We ran HSE on the lanthanum–tantalum complex (La_Hf–Ta_Hf) in HfO2 [Pca21] (charge +1, spin 1/2, about C1 symmetry, nucleus: O with 1 O at 2.07 Å, 2 Hf at 2.08 to 2.09 Å and 1 La at 2.31 Å, with the most spin) (remark: a lower, rearranged state exists; the electron may be partly the host's own) and found that its a_iso(¹⁷O) is -59.8 MHz, its ¹⁷O dipolar hyperfine coupling T (A∥ = a_iso + 2T) is -85.8 MHz, its ¹⁷O quadrupole coupling constant is -8.90 MHz, its EFG asymmetry (Vxx − Vyy)/Vzz is 0.40, its ∫(ρ↑ − ρ↓) dV over the atom's Voronoi cell is 0.519 electrons and its l = 0 projected spin population in the atom's PAW sphere is 0.011 electrons.

We ran GGA-PBEsol on a Re adatom on Rh(111) (remark: the same calculation in r2SCAN+rVV10 missed its lab check on barriers) and found that its Ed (hopping, easiest direction) is 0.481 eV.

When the Ga recoil in GaP [F-43m] (single 9.95 eV recoil event, 4 P nearest neighbours, 144-atom supercell at 0 K, initial velocity ~3° from [-1-1-1] and 68° from the vector to one of those neighbours, aimed to miss the P atom 4.0 Å ahead by 2.1 Å) is calculated with r2SCAN molecular dynamics, the recoil atom kinetic energy after 58.98 fs is 2.88 eV, the recoil atom kinetic energy after 87.47 fs is 0.95 eV, the recoil atom kinetic energy after 129.21 fs is 0.26 eV, the recoil atom kinetic energy after 197.04 fs is 0.03 eV, the recoil atom kinetic energy after 290.95 fs is 0.30 eV and the recoil atom kinetic energy after 437.05 fs is 0.22 eV.

We ran transition-state theory on r2SCAN+rVV10 on the etch step (*N)2(*NH)SiF + H2O(g) → (*N)(*NH)SiF(OH) + *NH (H2O breaking the Si-N back bond (to *N)) on a-Si3N4 with coverages of 4.3 nm⁻² for F and 4.3 nm⁻² for NH (reacting Si: initial d(Si-F) = 1.59 Å, d(Si-N) = 1.69, 1.80, 1.84 Å, 1.84 Å bond broken, 1.16 nm² supercell) (remark: this method missed its lab check on barriers; its edge-sharing tetrahedra may be unusually reactive; one patch of a glass that a learned potential made; one site of one small amorphous model; the surface is metastable, as it has a lower form) and found that its log₁₀[r(1 Torr, 25 °C)/s⁻¹] for reaction from the gas phase (r per free site) is -10.8, its log₁₀[r(1 Torr, 250 °C)/s⁻¹] for reaction from the gas phase (r per free site) is -5.5, its log₁₀[r(1 Torr, 600 °C)/s⁻¹] for reaction from the gas phase (r per free site) is -2.5, its log₁₀ of the surface reaction rate constant k (s⁻¹) from the adsorbed state at 25 °C is -10.0, its log₁₀ of the surface reaction rate constant k (s⁻¹) from the adsorbed state at 250 °C is -0.6 and its log₁₀ of the surface reaction rate constant k (s⁻¹) from the adsorbed state at 600 °C is 4.4.

We ran ωB97X-D3(BJ) on the product complex of the gas-phase ligand exchange WH2Cp2 + BCl3 → WHCp2Cl + BHCl2 (singlet) and found that its S − S(separated reactants) at 298 K and 1 bar is -161.0 J/(mol K) and its Hirshfeld fragment charge (first reactant) is 0.34 e.

When an O atom (bonded to 2 Ga and 1 Zn; 3.33 Å from the defect) at interstitial H (charge -1; as H on metal; nearest metals In at 1.7 Å, Ga at 1.8 Å, Ga at 2.5 Å, Zn at 3.1 Å and Ga at 3.4 Å) in amorphous InGaZnO_x (In/Ga/Zn molar ratio 1/2/1) is calculated with r²SCAN (remark: not checked against measurements; a learned potential made the glass; usually not the lowest form at this charge; includes a lasting rearrangement of the glass; without the cell's charged background, about 0.2 eV higher per unit of positive charge; with the core hole its sign may differ), the initial-state contribution to the O 1s binding energy shift from the average over O atoms in the defect-free film is 0.27 eV and the initial-state oxygen 1s core-electron binding energy minus that of the same atom without the defect is 0.13 eV.

We ran PBEsol at r2SCAN's lattice on the sulfur–vacancy complex (S_As–V_Ga) in CuAu-type In0.5Ga0.5As (In and Ga in alternate (001) planes (the real alloy is mostly random), charge -2, Cs symmetry, local vibrational mode: the highest of 2, mainly a stretch of Ga-S) and found that its harmonic mode frequency ω (64-site supercell, Brillouin zone sampled at one point) is 283 1/cm.

We ran LAK on r2SCAN geometries on a Zn atom (bonded to 4 O at 1.98 to 2.07 Å) in amorphous In-Ga-Zn oxide (In:Ga:Zn = 5:1:3) (defect-free, quenched sample 5) (remark: such values missed their lab check; a learned potential made the glass; the sign means little, as η is near 1) and found that its C_Q (e²qQ/h) of ⁶⁷Zn is 18.2 MHz.

When dissociation of adsorbed SiH2Cl2 into SiHCl2* and H* on Si-terminated CoSi2(111) bearing 0.7 ⁱPr-DAD per nm² (1.49 nm² cell, iPr-dad: 1,4-diisopropyl-1,4-diazabutadiene) is calculated with rev-vdW-DF2 (remark: this method missed its lab check on clean surfaces' barriers; the saddle is mainly another motion than the bond's breaking; the clean surface's cell may differ in width; the clean surface's value is doubtful), the ΔEa,app (covered − clean), with gas-phase reference states is -0.07 eV.

When the conversion of adsorbed CHCHCHCHCH and adsorbed oxygen into adsorbed CHCHCCHCH and adsorbed OH on Ir(100) is calculated with harmonic transition-state theory on RPBE//rev-vdW-DF2 (remark: a lower path, on which other bonds change too, may exist), the common logarithm of the rate constant of the forward reaction in s⁻¹ per site, at 200 °C and unit coverages is -2.5, the common logarithm of the rate constant of the forward reaction in s⁻¹ per site, at 300 °C and unit coverages is 0.2, the common logarithm of the rate constant of the forward reaction in s⁻¹ per site, at 400 °C and unit coverages is 2.1 and the log10 of the site-normalized backward rate constant in s⁻¹ at unit coverages, 300 °C is -7.2.

We ran PBEsol on r2SCAN geometries on an O vacancy (1.5 Å outside the electrode's outer plane that the polarization points towards; nearest its centre are N at 0.0 Å, Hf at 2.1 Å and Ti at 2.1 Å) in a stack of TiN(111)–orthorhombic Hf0.5Zr0.5O2–TiN(111) sandwich structure with its oxygen content raised by 5.6 atoms/nm² (remark: atoms' shifts narrowly missed their lab check; one small model of the interface; the oxide has a head-to-head domain wall; includes a wider rearrangement of the stack; atoms move off their sites) and found that its O 1s ΔBE due to the defect (initial state, single atom, r = 3.3 Å from the defect centre) is -0.13 eV and its O 1s ΔBE due to the defect (initial state, single atom, r = 3.4 Å from the defect centre) is -0.08 eV.

When a shorted capacitor of polar (Pca21) Hf0.5Zr0.5O2 (001) between RuAl(110) electrodes (8 cation planes thick, ordered alloy, CsCl-type RuAl strained to fit the film, abrupt single-domain model, polarization counted from cubic fluorite) is calculated with r2SCAN+rVV10 (remark: this method missed its lab check; includes any change in the interface's bonding), the switching-induced shift of the electron injection barrier (P away from minus toward the electrode) is -0.04 eV and the effective charge-screening length l_eff is -0.003 Å.